formula & symmetry & system & functional & remark & result \\
\hline
AlN(000-1) covered with H & - & reaction GaCl(g) + H* → GaHCl* (insertion in a surface bond) at a surface N atom, three-quarter H coverage of the outermost atoms, 1.00 nm² cell & r2SCAN+rVV10 & - & saddle-point distance R(Ga···N) of the bond formed in the reaction 3.09 Å; saddle-point distance R(Ga···H) of the bond formed in the reaction 1.66 Å; TS bond length of the scissile N-H bond 1.79 Å; imaginary wavenumber of the transition state (lower limit) 799 cm⁻¹ \\
single interstitial Ir atom in a-Zn$_{2}$SiO$_{4}$ & - & defect charge -1, E$_{F}$ at mid-gap, mean over cells (lowest-energy site in each) & DD-PBE0 on r2SCAN geometries & not checked against measurements; a learned potential made the glass & E$_{sol}$ (ref. free Ir atom) -1.58 eV \\
α-cristobalite SiO2(101) with 4.9 single silanols per nm² & - & Sn atom (in C8H21N2Sn; bonded to 2 N and C, and to O of the surface) of the adsorbed product of the step O-H* + Sn(tBu)(NMe2)3 → O-Sn(tBu)(NMe2)2* + HNMe2, coverage 0.61 per nm² & HSE06 ΔSCF on r2SCAN+rVV10 geometries & not checked against measurements; the product may have lower forms & core-level Sn 3d5/2 binding-energy shift (relative to Sn bonded to 3 N and C in gaseous Sn(tBu)(NMe2)3) 1.28 eV \\
Nb_Mo in MoSi$_{2}$(10-11) (hexagonal, Si termination, site depth 2.4 Å) & - & - & rev-vdW-DF2 & this method missed its lab check on pure metals & E$_{sub}$ (Nb replacing Mo, solid Nb and Mo as references) 0.00 eV; energy change on moving the impurity to this site from an equivalent site 4.6 Å below the surface 0.19 eV \\
wurtzite ZnO & - & substitutional Pd impurity at the Zn site, q = +1, S = 3/2, without phonon–carrier scattering, n$_{def}$ = 1×10²⁰ cm⁻³ & r2SCAN + T-matrix and Boltzmann transport & this method missed its lab check on dopants that give free carriers; the defect's scattering is probably a little low; leaves out scattering by the defect's spin or reorientation & mode-averaged phonon-defect scattering rate at 1.5 THz with only the interatomic force constants (IFCs) perturbed 2.7 ns⁻¹; mode-averaged phonon-defect scattering rate at 2 THz with only the interatomic force constants (IFCs) perturbed 19 ns⁻¹; mode-averaged phonon-defect scattering rate at 3 THz with only the interatomic force constants (IFCs) perturbed 39 ns⁻¹; mode-averaged phonon-defect scattering rate at 4 THz with only the interatomic force constants (IFCs) perturbed 33 ns⁻¹ \\
SiH$_{2}$I on Co/Si-terminated CoSi(100) with preadsorbed acac (2.6 nm⁻²) & - & 1.56 nm² cell, acac: acetylacetonate & RPBE//rev-vdW-DF2 & the same calculation in rev-vdW-DF2 missed its lab check on clean surfaces & formation energy referenced to gas-phase SiH$_{4}$, HI and H$_{2}$ -0.87 eV \\
wurtzite CdSe (P63mc) with I on 2.78% of the Se sites (4.9×10²⁰ cm⁻³) & - & periodic array of neutral dopants, at the undoped r2SCAN+rVV10 lattice & r²SCAN & not checked against measurements & SOC-induced change in E$_{F}$ − E$_{CBM}$ (undoped host, rigid-band approximation, same electron concentration) 0.002 eV \\
beta-Ga$_{2}$O$_{3}$(010) bearing 5.8 terminal OH/nm² and 5.8 bridging OH/nm² & - & etch step *Ga + *OH + HBr(g) → *Ga-Br + H2O(g) (HBr turning OH into H2O), periodic slab with a lateral area of 1.37 nm² & r2SCAN+rVV10 & the saddle covers only a later part of the step & Ga-Br distance at the transition state (a bond that the reaction forms) 3.20 Å; O-H distance at the transition state (a bond that the reaction forms) 0.98 Å; scissile Br–H bond length in the transition structure 2.70 Å; scissile O–Ga bond length in the transition structure 2.05 Å \\
reaction Rh(EtCp)(cod)* + O* → Rh(cyclo[C(CHCH3)CHCHCHCH])(cod)* + OH* on Rh(111) precovered with 7.6 O per nm² & - & 1.57 nm² cell, cod: 1,5-cyclooctadiene & RPBE//rev-vdW-DF2 & includes a transfer of charge that depends on the cell, and is probably overstated; the layer has a lower arrangement that the search missed; the search may have missed a lower arrangement of the layer; a lower minimum lies just before the saddle & E$_{act}$ vs. separately adsorbed reactants 0.97 eV \\
gaseous RuH(OC6H5)(dmbd)(CO)2 & - & dmbd: 2,3-dimethylbutadiene & ωB97X-D3(BJ) & - & μ 5.67 D \\
4H-SiC & P63mc & Be on C's site, 4H polytype, charge +2, on the C site with 4 Si at 1.89 Å, atom: Be with 3 C at 1.83 to 1.84 Å and 6 Si at 2.20 to 2.44 Å, part of the defect & HSE06 ΔSCF on r2SCAN geometries & such values missed their lab check, which had only other elements & Be 1s core-level binding energy shift relative to substitutional Be on the Si site in charge state -2 3.74 eV \\
aqueous Sc-N scission with OH⁻ as the etching species (Sc(OH)F(H$_{2}$O)-NHSc(OH)$_{2}$(H$_{2}$O) cluster for ScN) & - & 1 M etchant, +3 explicit H2O, hydrolytic cleavage & ωB97M-V/C-PCM//B3LYP-D4 & this method missed its lab check; the change with temperature is unreliable; the metal has fewer neighbors than in many solids, so may react far more easily than its film; the metal may hold too few waters; ωB97M-V's barriers on metals are below measured ones; forms with a further bridge, which can be much lower, were left out & log10 k (Eyring, per bond, k in s⁻¹, 80 °C, 1 M etchant) 6.2 \\
reaction Co(iPr-amd)2(g) + CH3CH2OH(g) → Co(s) + 2 HiPr-amd(g) + CH3CHO(g) & - & HiPr-amd: N,N'-diisopropylacetamidine, iPr-amd: N,N'-diisopropylacetamidinate & ωB97M(2) with measured sublimation enthalpies & the same calculation in ωB97M-V missed its lab check & reaction enthalpy at 298 K -0.21 eV \\
amorphous In-Ga-Zn-O (In:Ga:Zn = 1:2:1) & - & metal with a share of the trapped electrons at an O vacancy (charge 0) & LAK ΔSCF on r2SCAN geometries & not checked against measurements; a learned potential made the glass; some sites include a lasting rearrangement of the glass & In 3d core-level shift (CLS) averaged over the 4 sites with 5 O as bonded neighbours and referenced to the mean In binding energy in the defect-free film -0.55 eV; Zn 2p core-level shift (CLS) averaged over 5 Zn sites and referenced to the mean Zn binding energy in the defect-free film -0.07 eV; Zn 2p CLS (min. of 5 Zn sites, site BE minus average Zn BE in the defect-free film) -0.56 eV; maximum ΔE$_{B}$(Zn 2p) over 5 Zn-occupied sites, referenced to the mean for Zn in the defect-free film 0.36 eV; Zn 2p XPS BE shift variability between sites where the probed atom is Zn (1 SD, n = 5) 0.37 eV \\
a-InZnO (In:Zn = 1:3) & - & O atom (bonded to 2 In and 2 Zn; 3.86 Å from the defect) at interstitial H (charge -1; as a hydroxyl; nearest metals Zn at 2.3 Å, Zn at 2.4 Å, Zn at 2.4 Å, In at 2.7 Å and Zn at 2.8 Å) & HSE06 on r2SCAN geometries & such values missed their lab check; a learned potential made the glass; it may ionize in a larger cell; metals trap two of the electrons, and in HSE06 such forms are almost never as stable as charge +1; includes a lasting rearrangement of the glass & ¹⁷O quadrupole coupling C_Q (eQV_zz/h) 3.03 MHz \\
amorphous In-Ga-Zn-O (In:Ga:Zn = 10:1:1) & - & Zn atom (bonded to 5 O; to 4 O without the defect; 2.52 Å from the defect) at an O vacancy holding two H (charge +2; as one H on metal and a hydroxyl; the missing O was bonded to 3 In and 1 Ga; nearest metals Ga at 1.8 Å, In at 2.2 Å, In at 2.5 Å, In at 2.8 Å and In at 3.6 Å) & HSE06 on r2SCAN geometries & such values missed their lab check; a learned potential made the glass; includes a lasting rearrangement of the glass; the sign means little, as η is near 1 & ⁶⁷Zn NQCC (C_Q) -17.5 MHz \\